We ran PBEsol on a (010)-oriented Na₂K₃I₅ surface (space group Immm) (10.3 Å film) and found that its electron affinity is 1.87 eV.
When PbCdP₂ (space group I4̄2d) is calculated with PET-MAD-S 1.6+D3(BJ) (machine-learned potential), the bulk modulus is 59 GPa.
When substitutional Mo on the Ta site in A15 AuTa₃ (1 in 24) is calculated with MACE-MPA-0 (machine-learned potential), the substitution energy is 0.03 eV.
We ran r2SCAN+rVV10 on Ta substituting for Pt in 1T-PtSe2 (space group P-3m1) (1 in 18) and found that its lattice constant a is 3.704 Å, its lattice constant c is 5.432 Å, its mean distance from the doped site to its 6 nearest neighbours is 2.608 Å and its change in volume per atom is 2.082 %.
We ran PBEsol+DMFT on substitutional Hg on the Zn site in Zn₂CuP₂O₈ (space group P1̄) (1 in 4) and found that its largest lasting moment of a d shell in the paramagnet is 0.876 μB and its largest instantaneous moment of a d shell is 0.945 μB.
When Cu₅SbAs₂Se₈ (space group P1) (close pair) is calculated with HISS (remark: doubtful: it includes the strain energy of another functional's geometry), the interaction energy of the pair (negative for attraction) is -2.084 eV.
When substitutional Sn on the Ga site in Ga₆RuSr₂ (space group P3̄) (1 in 18) is calculated with HISS, the density of states within about 0.4 eV of the Fermi level is 0.293 states/eV per atom.
We ran HSE06 on Sn₂Pd₄Ca (space group I4/mcm) and found that its density of states within about 0.4 eV of the Fermi level is 0.307 states/eV per atom.
We ran PBEsol on the (100) surface of Ni5Ga2Si (space group I4/mmm) (7.3 Å film) and found that its density of states within about 0.2 eV of the Fermi level is 0.731 states/eV per atom.
When Mg2LaCo9 (space group R-3m) is calculated with PBEsol+DMFT, the largest lasting moment of a d shell in the paramagnet is 0.826 μB and the largest instantaneous moment of a d shell is 1.591 μB.
We ran r2SCAN+D3(BJ)-ATM on Hf5TaC2 (space group P3m1) and found that its density of states within about 0.4 eV of the Fermi level is 0.686 states/eV per atom.
We ran r2SCAN on a (110) slab of MnTa (about 13 Å thick, with Ru for the outermost Mn) and found that its density of states within about 0.2 eV of the Fermi level is 0.422 states/eV per atom.